compound, system, theory, remark, εxx^∞ (x ⊥ c), high-frequency dielectric constant parallel to the c axis
wurtzite-type GaN containing Si at 6.25% of cation sites and charge-balancing cation vacancies at 2.08% of cation sites, "stress-free, Ga44Si3N48 SQS supercell, one configuration", HSE06, the same calculation in r2SCAN+rVV10 missed its lab check, 5.00, 5.14
"AlN (wurtzite), Li content 4.17% and Hf content 8.33% of cation sites", "stress-free, Al42Hf4Li2N48 SQS supercell, one configuration", r2SCAN+rVV10, this method missed its lab check, 4.47, 4.70
wurtzite GaN with Sc on 50% of the cation sites, "(0001) film at 0% biaxial strain, one quasi-random Ga24Sc24N48 cell", LDA, the same calculation in r2SCAN+rVV10 missed its lab check, 6.38, 6.68
wurtzite ZnO with Cd on 4.17% of the cation sites, "stress-free, one quasi-random Zn46Cd2O48 cell", r2SCAN+rVV10, this method missed its lab check, 4.49, 4.55
wz-AlN with a cation-site Lu concentration of 8.33%, "(0001) film, +3% biaxial strain, one Al44Lu4N48 SQS", LDA, the same calculation in r2SCAN+rVV10 missed its lab check, 4.79, 4.99
"AlN (wurtzite), Mg content 16.7% and Sn content 16.7% of cation sites", "stress-free, Al32Mg8Sn8N48 SQS supercell, one configuration", HSE06, the same calculation in r2SCAN+rVV10 missed its lab check, 4.54, 4.73
"GaN (wurtzite), Zn content 16.7% and Ti content 16.7% of cation sites", "(0001) film, +2% biaxial strain, one Ga32Zn8Ti8N48 SQS", r2SCAN+rVV10, this method missed its lab check, 6.27, 6.46
wz-ZnO with a cation-site Cd concentration of 25%, "(0001) film, -2% biaxial strain, one Zn36Cd12O48 SQS", r2SCAN+rVV10, this method missed its lab check, 5.06, 5.20
wurtzite GaN with Mg on 8.33% of the cation sites and Hf on 8.33% of the cation sites, "(0001) film at +2% biaxial strain, one quasi-random Ga40Mg4Hf4N48 cell", PBEsol, the same calculation in r2SCAN+rVV10 missed its lab check, 6.16, 6.30
wurtzite Al0.67Sc0.33N with Lu on 2.08% of the cation sites, "stress-free, one quasi-random Al31Sc16LuN48 cell", r2SCAN+rVV10, this method missed its lab check, 5.03, 5.26
wz-GaN with a cation-site La concentration of 16.7%, "(0001) film, -2% biaxial strain, one Ga40La8N48 SQS", r2SCAN+rVV10, this method missed its lab check, 6.11, 6.36
"GaN (wurtzite), Mg content 8.33% and Si content 8.33% of cation sites", "(0001) film, -2% biaxial strain, one Ga40Mg4Si4N48 SQS", LDA, the same calculation in r2SCAN+rVV10 missed its lab check, 5.35, 5.69
wurtzite GaN with Sc on 25% of the cation sites, "(0001) film at +2% biaxial strain, one quasi-random Ga36Sc12N48 cell", r2SCAN, the same calculation in r2SCAN+rVV10 missed its lab check, 5.78, 5.88
wurtzite Ga0.75Sc0.25N with Lu on 4.17% of the cation sites, "stress-free, one quasi-random Ga34Sc12Lu2N48 cell", PBEsol, the same calculation in r2SCAN+rVV10 missed its lab check, 6.22, 6.39
wurtzite Al0.75Sc0.25N with P on 2.08% of the anion sites, "stress-free, one quasi-random Al36Sc12PN47 cell", HSE06, the same calculation in r2SCAN+rVV10 missed its lab check, 4.69, 4.93
"AlN (wurtzite), Li content 16.7% and Ta content 16.7% of cation sites", "stress-free, Al32Li8Ta8N48 SQS supercell, one configuration", r2SCAN+rVV10, this method missed its lab check, 5.25, 5.70
wurtzite AlN with 18.8% Ca on the cation sublattice compensated by V_N on 6.25% of N sites, "stress-free, Al39Ca9N45 SQS supercell, one configuration", LDA, the same calculation in r2SCAN+rVV10 missed its lab check, 5.16, 5.41
B4 Zn0.67Mg0.33O with 4.17 uncompensated O vacancies per 100 O sites, "stress-free, Zn32Mg16O46 SQS supercell, one configuration", LDA, the same calculation in r2SCAN+rVV10 missed its lab check, 4.17, 4.29
"AlN (wurtzite), Zn content 16.7% and Ti content 16.7% of cation sites", "(0001) film, +3% biaxial strain, one Al32Zn8Ti8N48 SQS", r2SCAN, the same calculation in r2SCAN+rVV10 missed its lab check, 5.34, 5.67
wurtzite GaN with Lu on 4.17% of the cation sites, "stress-free, one quasi-random Ga46Lu2N48 cell", r2SCAN+rVV10, this method missed its lab check, 5.46, 5.61
"AlN (wurtzite), B content 4.17% and Y content 4.17% of cation sites", "stress-free, Al44B2Y2N48 SQS supercell, one configuration", r2SCAN, the same calculation in r2SCAN+rVV10 missed its lab check, 4.37, 4.52
wz-AlN with a cation-site Lu concentration of 16.7%, "stress-free, Al40Lu8N48 SQS supercell, one configuration", HSE06, the same calculation in r2SCAN+rVV10 missed its lab check, 4.49, 4.66
wurtzite GaN with Lu on 16.7% of the cation sites, "(0001) film at -1% biaxial strain, one quasi-random Ga40Lu8N48 cell", LDA, the same calculation in r2SCAN+rVV10 missed its lab check, 5.94, 6.14
"AlN (wurtzite), Mg content 4.17% and Ta content 2.08% of cation sites", "stress-free, Al45Mg2TaN48 SQS supercell, one configuration", r2SCAN, the same calculation in r2SCAN+rVV10 missed its lab check, 4.28, 4.50
"wurtzite-structure AlN alloyed with Y at 16.7% cation-site occupancy, Y atoms filling entire columns along c", "Al40Y8N48 supercell, zero stress", PBEsol, the same calculation in r2SCAN+rVV10 missed its lab check, 5.16, 5.21
"AlN (wurtzite), Mg content 16.7% and Hf content 16.7% of cation sites", "stress-free, Al32Mg8Hf8N48 SQS supercell, one configuration", LDA, the same calculation in r2SCAN+rVV10 missed its lab check, 5.14, 5.44
"AlN (wurtzite), Zn content 8.33% and Ti content 8.33% of cation sites", "(0001) film, -3% biaxial strain, one Al40Zn4Ti4N48 SQS", r2SCAN, the same calculation in r2SCAN+rVV10 missed its lab check, 4.64, 5.08
wz-AlN with a cation-site Sc concentration of 27.1%, "(0001) film, -1% biaxial strain, one Al35Sc13N48 SQS", r2SCAN, the same calculation in r2SCAN+rVV10 missed its lab check, 4.80, 5.01
wz-GaN with a cation-site B concentration of 16.7%, "stress-free, Ga40B8N48 SQS supercell, one configuration", r2SCAN+rVV10, this method missed its lab check, 5.35, 5.60
wurtzite-type Zn0.67Mg0.33O containing Al at 8.33% of cation sites and charge-balancing cation vacancies at 4.17% of cation sites, "stress-free, Zn26Mg16Al4O48 SQS supercell, one configuration", r2SCAN+rVV10, this method missed its lab check, 3.47, 3.54
wz-GaN with a cation-site Y concentration of 16.7%, "(0001) film, 0% biaxial strain, one Ga40Y8N48 SQS", r2SCAN+rVV10, this method missed its lab check, 5.76, 5.86
"AlN (wurtzite), Zn content 6.25% and Mo content 2.08% of cation sites", "stress-free, Al44Zn3MoN48 SQS supercell, one configuration", HSE06, the same calculation in r2SCAN+rVV10 missed its lab check, 4.37, 4.61